Calculated properties

SrAg2S2 [P-3m1], (0001) surface, 13.8 Å film | DFT (LDA) (remark: doubtful: it includes the strain energy of another functional's geometry) | γ$_{surf}$ 0.47 J/m2
YZr$_{3}$(0001) slab [No. 194], slab thickness = 5.2 Å | vdW-DF2 (remark: doubtful: it includes the strain energy of another functional's geometry) | γ$_{surf}$ 1.20 J/m2
Cd$_{3}$Se$_{2}$Te(010) slab [No. 44], slab thickness = 19.8 Å | vdW-DF-cx (remark: doubtful: it includes the strain energy of another functional's geometry) | γ$_{surf}$ 0.43 J/m2
RuPt4Pd [P4/mmm], (110) surface, 3.9 Å film | MS-B86bl (remark: doubtful: it includes the strain energy of another functional's geometry) | γ$_{surf}$ 2.24 J/m2
Hf$_{2}$CoGe$_{2}$(100) slab [No. 127], slab thickness = 12.4 Å | hybrid DFT (HSE06) (remark: doubtful: it includes the strain energy of another functional's geometry) | γ$_{surf}$ 1.78 J/m2
Sc2Ru3In [Cmmm], (100) surface, 4.4 Å film | DFT (r2SCAN) | γ$_{surf}$ 1.90 J/m2
RhIn$_{2}$(111) slab [No. 225], slab thickness = 14.5 Å | PET-OMAD-S (machine-learned potential) | γ$_{surf}$ 0.87 J/m2
Fe$_{3}$Co$_{2}$(101) slab [No. 123], slab thickness = 11.0 Å | EAM (force field) | γ$_{surf}$ 1.96 J/m2
Sc$_{2}$SiS(11$\bar{2}$0) slab [No. 166], slab thickness = 7.4 Å | PET-OMat-S (machine-learned potential) | γ$_{surf}$ 1.20 J/m2
GaAlBAs3 [Imm2], (100) surface, 9.4 Å film | HISS (remark: doubtful: it includes the strain energy of another functional's geometry) | γ$_{surf}$ 0.80 J/m2
ScNb$_{2}$Si$_{2}$(100) slab [No. 127], slab thickness = 6.9 Å | HISS (remark: doubtful: it includes the strain energy of another functional's geometry) | γ$_{surf}$ 2.84 J/m2
AcHO$_{2}$(010) slab [No. 11], slab thickness = 12.2 Å | hybrid DFT (HSE06) | γ$_{surf}$ 0.69 J/m2
SrCaInN(110) slab [No. 63], slab thickness = 10.6 Å | MS-PBEl (remark: doubtful: it includes the strain energy of another functional's geometry) | γ$_{surf}$ 0.79 J/m2
Sc$_{4}$AgIn$_{2}$Ga(10$\bar{1}$0) slab [No. 166], slab thickness = 4.2 Å | hybrid DFT (HSE06) (remark: doubtful: it includes the strain energy of another functional's geometry) | γ$_{surf}$ 1.26 J/m2
HfCuZn(11$\bar{2}$0) slab [No. 187], slab thickness = 12.8 Å | r²SCAN+SOC | γ$_{surf}$ 1.95 J/m2
Ga$_{5}$Al$_{7}$(100) slab [No. 12], slab thickness = 13.1 Å | DFT (PBEsol) | γ$_{surf}$ 0.77 J/m2
LaAuZnAs$_{2}$(11$\bar{2}$0) slab [No. 156], slab thickness = 8.6 Å | DFT (PBEsol) | γ$_{surf}$ 0.73 J/m2
ScCo2ZnGe2 [P-3m1], (11-20) surface, 4.0 Å film | MACE-MPA-0 (machine-learned potential) | γ$_{surf}$ 1.34 J/m2
Zr$_{2}$N$_{2}$O(101) slab [No. 139], slab thickness = 11.3 Å | SevenNet-l3i5+D3(BJ) (machine-learned potential) | γ$_{surf}$ 1.03 J/m2
cubic BaF$_{2}$(110) slab, slab thickness = 8.7 Å | DFT (PBEsol) | γ$_{surf}$ 0.44 J/m2; vs measured: BaF2 (Fm-3m): surface energy 0.28 J/m² (single crystal, solid-vapour)
CaTl$_{2}$Br$_{4}$(001) slab [No. 12], slab thickness = 15.8 Å | DFT (LDA) (remark: doubtful: it includes the strain energy of another functional's geometry) | γ$_{surf}$ 0.14 J/m2
GaAlAsSb [Pmc21], (110) surface, 14.4 Å film | BEEF-vdW (remark: doubtful: it includes the strain energy of another functional's geometry) | γ$_{surf}$ 0.49 J/m2
Cu$_{2}$GeS$_{3}$(100) slab [No. 44], slab thickness = 9.4 Å | MACE-MPA-0 (machine-learned potential) | γ$_{surf}$ 0.35 J/m2
chalcopyrite AgGaS$_{2}$(110) slab [No. 122], slab thickness = 4.0 Å | PET-OMAD-S (machine-learned potential) | γ$_{surf}$ 0.36 J/m2
Ir3Ni [Pmmm], (110) surface, 8.7 Å film | hybrid DFT (HSE06) (remark: doubtful: it includes the strain energy of another functional's geometry) | γ$_{surf}$ 2.51 J/m2
SnSi3CGe3 [Amm2], (010) surface, 20.6 Å film | BEEF-vdW (remark: doubtful: it includes the strain energy of another functional's geometry) | γ$_{surf}$ 0.30 J/m2
LiCdPSe4 [I-4], (100) surface, 12.4 Å film | hybrid DFT (HSE06) | γ$_{surf}$ 0.21 J/m2
CaYCuTe3 [P21/m], (010) surface, 4.2 Å film | BLYP (remark: doubtful: it includes the strain energy of another functional's geometry) | γ$_{surf}$ 0.28 J/m2
TiTaAl(10$\bar{1}$0) slab [No. 194], slab thickness = 3.9 Å | DFT (LDA) (remark: doubtful: it includes the strain energy of another functional's geometry) | γ$_{surf}$ 2.75 J/m2
Zr$_{4}$PtAg(101) slab [No. 123], slab thickness = 9.5 Å | r²SCAN+SOC (remark: doubtful: it includes the strain energy of another functional's geometry) | γ$_{surf}$ 1.92 J/m2
AuSn$_{4}$(110) slab [No. 88], slab thickness = 8.8 Å | BEEF-vdW (remark: doubtful: it includes the strain energy of another functional's geometry) | γ$_{surf}$ 0.40 J/m2
SnHgS$_{2}$(11$\bar{2}$0) slab [No. 166], slab thickness = 3.6 Å | DFT (PBEsol) | γ$_{surf}$ 0.21 J/m2